DFT results

ordered TiPtGe₀.₅Sn₀.₅ (No. 160) was studied in DFT-PBEsol (remark: without LO-TO splitting), where its highest zone-center phonon equals 291 cm⁻¹.
ordered MgS₀.₂₅Se₀.₂₅Te₀.₅ (No. 38) was studied in PET-OMat-S (machine-learned potential), where its shear modulus (Hill average) equals 14.29 GPa, its Young's modulus (Hill average) equals 38.23 GPa, its Poisson's ratio (Hill average) equals 0.338, its longitudinal speed of sound in a polycrystal equals 4.227 km/s, its transverse speed of sound in a polycrystal equals 2.090 km/s and its elastic Debye temperature equals 226.3 K.
Within B3PW91, Ga4AsSb3 (I-42m) is found to have a calculated band gap of 0.91 eV. Experimentally, GaAs0.25Sb0.75 (alloy, F-43m) has a band gap of 0.68 eV (polycrystal, 300 K, optical).
Within DFT-PBEsol, BeCu₂GeSe₄ (No. 121) is found to have an elastic constant C33 of 105.4 GPa, an elastic constant C44 of 44.61 GPa, a highest zone-centre vibration of the computed cell of 502.5 cm⁻¹, a Poisson's ratio (Hill average) of 0.306, a longitudinal speed of sound in a polycrystal of 4.609 km/s and a transverse speed of sound in a polycrystal of 2.434 km/s.
Within DFT-r2SCAN, rutile tin dioxide (No. 136) (under biaxial strain of -3% in the (110) plane, other dimensions fixed) is found to have an energy relative to the unstrained cell of 44.96 meV/atom and a mean in-plane stress, positive in tension of -20.71 GPa.
Within GAM, Sc₃CoAl₃Sn₂ (No. 189) is found to have a formation energy of -0.31 eV per atom.
Within SCAN, CoCuAl₂ (No. 225) is found to have a density of states within about 0.2 eV of the Fermi level of 0.508 states/eV per atom and a mean Fermi velocity of 5.564 10⁵ m/s.
V₅Mo (No. 164) (biaxially strained by +2.4% in the (0001) plane) was studied in DFT-r2SCAN, where its lowest optical phonon at the zone centre (negative if imaginary) equals 156.8 cm⁻¹.